Q: What does rev-vdW-DF2 give for the band of the rock of CH3 bonded to Si (mixed with the antisymmetric Si-C stretch of CH3 bonded to Si; the 3rd highest in wavenumber of 3 such; one mode per cell) at the reacting site before the step O-SiMe3* + ZnEt2 → O-ZnEt* + SiMe3Et (earlier: SiMe3(NMe2) binds at O-H and loses NMe2 as HNMe2) on α-Al2O3(0001) (hydroxylated, bridging OH: 15.3 nm⁻²) (1.4 nm² cell) (remark: such values missed their lab check in r2SCAN+rVV10)?
A: The harmonic wavenumber is 654 cm^-1.

Q: What does hybrid DFT (HSE06) give for an adatom of Ni on free-standing monolayer WSe2 (2H) under 2% biaxial compression (remark: such sites, shapes and spins missed their lab check)?
A: The μ_spin, net, at charge +1 is 1 μ_B, the Ni–Se bond length to the nearest neighbor (q = +1) is 2.33 Å, the height of the Ni atom above the outermost atomic plane (q = +1) is 1.30 Å, the Bader charge of the Ni atom in charge state +1 is 0.53 e, the μ_spin, net, at charge 0 is 0.0 μ_B and the Ni–Se bond length to the nearest neighbor (q = 0) is 2.20 Å.

Q: What does rev-vdW-DF2 on r2SCAN+rVV10 geometries give for one H2 molecule in GeSe (amorphous) (at one cell's bottleneck, in a ring of 9 Ge and 4 Se atoms, centred 1.89 Å from the nearest atom of the undisturbed glass, closest contact H to Ge 2.56 Å) (remark: not checked against measurements; a learned potential made the glass; a lower path may be missing)?
A: The E_a for permeation (highest transition state on the easiest route through the glass vs. the free gas) is 0.87 eV and the percolation barrier for diffusion through the glass, measured from the deepest site is 0.83 eV.

Q: What does PBEsol at r2SCAN's lattice give for Si replacing Hf complexed with an O vacancy defect (SiHf–VO) in ordered Hf0.5Zr0.5O2 (No. 7) (polar orthorhombic phase, Hf and Zr in alternate (001) planes, charge 0, at a 3-fold site of O, C1 symmetry) (remark: the structure may be metastable in r2SCAN)?
A: The average distance between the defect Si atom and 2 neighboring O atoms is 1.721 Å.

Task: estimate the rev-vdW-DF2 result for an ordered monolayer of the carboxylic acid C19H38O2 (R-COOH → RCOO* + ½ H2, R = octadecyl) on unmodified niobium (110) (3.72 molecules per nm², 2 per cell) (remark: this kind of calculation missed its lab check; such changes were mostly too negative; a carboxylate has bent over, and binds through its carbon too).
Answer: overlayer-induced change in work function ΔW -1.03 eV

Q: What does DFT (r2SCAN) give for Cr replacing Y (CrY) in YAG (Al5Y3O12) (remark: this charge state isn't settled)?
A: The Bader charge of the Cr atom in charge state +3 is 2.17 e.

Task: estimate the ωB97M-V//r2SCAN+rVV10 result for the etch step (*As)2(*Br)2InBr → the surface without it + InBr3(g) (InBr3 leaving; once the site has reacted with 3 Br2) on bare In0.5Ga0.5As(110) (1.46 nm² cell) (remark: not checked against measurements; the alloy is an ordered stand-in).
Answer: reaction energy to the separated products 1.46 eV

Task: estimate the DFT (r2SCAN) result for an In atom (with a share of the trapped electrons; neighbours O at 2.22, 2.24, 2.25 and 2.31 Å; nearest metal Ga at 2.75 Å; 1.69 Å from the defect) at an O vacancy holding one H (charge -1; as H on metal; the missing O was bonded to 1 In and 2 Ga; nearest metals Ga at 1.6 Å, In at 1.7 Å, Ga at 2.1 Å, Ga at 3.2 Å and Ga at 3.8 Å) in amorphous indium gallium oxide with an atomic In:Ga ratio of 1:2 (remark: not checked against measurements; a learned potential made the glass; metals trap two of the electrons, and in HSE06 such forms are almost never as stable as charge +1; without the cell's charged background, about 0.2 eV higher per unit of positive charge; with the core hole its sign may differ).
Answer: In 1s binding energy shift without final-state effects, relative to the In average in the defect-free film 0.17 eV and defect-induced initial-state shift in the In 1s binding energy of the same atom -0.24 eV

Task: estimate the r2SCAN molecular dynamics result for one impact of a neutral 5 eV H atom on single-layer WS2 (incident along the normal, on a line that passes 0.49 Å from S at the top and 1.42 Å from W 1.6 Å below the top, slab at 0 K, at the moment of the greatest force on the projectile) (remark: one trajectory, not a mean).
Answer: force on the incident particle 25.2 eV/Å, distance between the projectile and the nearest S atom 0.99 Å, depth of the incident particle beneath the highest host atom (negative when above) -0.78 Å and projectile kinetic energy E_k 1.43 eV

Task: estimate the DFT (r2SCAN) result for tantalum atom replacing iridium at the Σ3 [1-10](111) symmetric tilt grain boundary in IrAl of CsCl type (most stable site, one solute atom per 0.62 nm²).
Answer: shortest Ta-Ir distance from the solute 2.65 Å, shortest Ta-Al distance from the solute 2.68 Å, Bader charge of the tantalum solute 0.98 e, Hirshfeld-partitioned magnetic moment of solute Ta 0.00 μ_B and atomic volume of the Ta solute (Voronoi) 14.8 Å^3

Task: estimate the harmonic transition-state theory on optB88-vdW//rev-vdW-DF2 result for the reaction CpH* → (Cp)* + H* on Al/Ru-terminated RuAl(110) (remark: the same calculation in rev-vdW-DF2 missed its lab check on barriers).
Answer: lg(k_fwd/s⁻¹) at 200 °C 7.6, lg(k_fwd/s⁻¹) at 300 °C 8.5, lg(k_fwd/s⁻¹) at 400 °C 9.2, log10 of the site-normalized backward rate constant in s⁻¹ at unit coverages, 300 °C 5.1 and log10 of the probability of reaction per surface impingement from the gas at 300 °C 0.0

Q: What does ωB97X-D3(BJ) give for the vapor-phase conversion of Nb(CH3)3Cl2 to Nb(N(CH3)2)(CH3)3Cl by ligand exchange with SiH3N(CH3)2 (byproduct SiH3Cl)?
A: The activation entropy at 298 K and 1 bar relative to the separated reactants on the singlet surface is -218.0 J/(mol K) and the change in zero-point energy on going from the free reactants to the singlet transition state is 12.9 kJ mol⁻¹.